Calculations on the first activated complex formed when an aqueous NH2O⁻ ion breaks the silicon–germanium bond of the SiGe model compound Si(GeH3)2(OH)-GeH3 (3 further explicit waters, etchant at 1 mol/L, associative path; at this point: Si-O forms and H transfer) with ωB97M-V/SMD//B3LYP-D4 yield a WBI(Si–Ge_leaving) of 0.92, a central Si atomic charge (IAO) of 0.71 e, a leaving Ge atom charge (IAO) of 0.17 e and a Wiberg bond index (WBI) for the incipient Si–O bond of 0.16.

With ωB97M-V/SMD//B3LYP-D4, we obtain for the intermediate in the aqueous oxidation of the Si-Ge bond of Si(OH)F2-GeH3 (a cluster model of SiGe) by H2O2 (3 further explicit waters, etchant at 1 mol/L, multistep oxidation; at this point: adduct) a WBI(Si–Ge_leaving) of 0.84, a central Si atomic charge (IAO) of 1.65 e and a leaving Ge atom charge (IAO) of 0.11 e.

With ωB97M-V/SMD//B3LYP-D4, we obtain for intermediate 1 for oxidative attack of H2SO5 on the Si-Ge bond of SiH(GeH3)(OH)-GeH3 (SiGe model cluster) in aqueous solution (3 further explicit waters, etchant at 1 mol/L, its parts already together, multistep oxidation; at this point: adduct) a WBI(Si–Ge_leaving) of 0.98, a central Si atomic charge (IAO) of 0.65 e and a leaving Ge atom charge (IAO) of 0.25 e.

Calculations on the first intermediate in the aqueous cleavage of the Si-Ge bond of Si(OH)3-GeH3 (a cluster model of SiGe) by F⁻ with NH4⁺ (3 further explicit waters, etchant at 1 mol/L, its parts already together, associative path; at this point: adduct) with ωB97M-V/SMD//B3LYP-D4 yield a WBI(Si–Ge_leaving) of 0.84, a central Si atomic charge (IAO) of 1.60 e, a leaving Ge atom charge (IAO) of 0.08 e and a Wiberg bond order of the new Si–F bond of 0.41.

With ωB97M-V/SMD//B3LYP-D4, we obtain for the first transition structure for solution-phase (water) oxidation of the Si–Ge linkage of Si(GeH3)(OH)2–GeH3, a cluster model of SiGe, by HO2⁻ (no further explicit waters, etchant at 1 mol/L, multistep oxidation; at this point: Si-O forms and H transfer) a WBI(Si–Ge_leaving) of 0.88, a central Si atomic charge (IAO) of 1.19 e, a leaving Ge atom charge (IAO) of 0.14 e and a Wiberg bond index (WBI) for the incipient Si–O bond of 0.15.

Calculations on the first transition state in the aqueous cleavage of the Si-Ge bond of SiH2-Ge on an edge of a ten-atom cage cut from silicon and capped with H, as on a (100) face, with Si elsewhere (a cluster model of SiGe) by HF (3 further explicit waters, etchant at 1 mol/L, associative path; at this point: Si-F forms and H transfer) with ωB97M-V/SMD//B3LYP-D4 yield a WBI(Si–Ge_leaving) of 0.59, a central Si atomic charge (IAO) of 0.73 e, a leaving Ge atom charge (IAO) of -0.29 e and a Wiberg bond index (WBI) for the incipient Si–F bond of 0.40.

Calculations on the intermediate in the aqueous cleavage of the Si-Ge bond of Si(OH)-Ge at a corner of a ten-atom cage cut from silicon and capped with H, as on a (111) face, with Si elsewhere (a cluster model of SiGe) by OH⁻ (3 further explicit waters, etchant at 1 mol/L, direct path with no adduct; at this point: with the bond broken and a new group on the center) with ωB97M-V/SMD//B3LYP-D4 yield a WBI(Si–Ge_leaving) of 0.12, a central Si atomic charge (IAO) of 1.05 e and a leaving Ge atom charge (IAO) of -0.40 e.